First-principles data

When Rh8CoNi in P2/m is calculated with r2SCAN (remark: doubtful), the volume is 13 Å³/atom.
We ran HSE06 on AlZnLa in Imm2 ((001) plane strained biaxially by +2%, remaining dimensions unchanged) and found that its density of states within about 0.2 eV of the Fermi level is 0.342 states/eV per atom, its energy relative to the unstrained cell is 8.218 meV/atom and its mean in-plane stress, positive in tension is 2.721 GPa.
When V₃ZrC₂N₂ in Pmmm is calculated with PET-OMAD-S (machine-learned potential) (remark: without LO-TO splitting), the highest zone-center phonon is 740 cm-1.
We ran SCAN on zinc-blende CdS in F-43m and found that its calculated band gap is 1.4 eV. In experiments on it, the band gap is 2.5 eV (cubic, 298 K).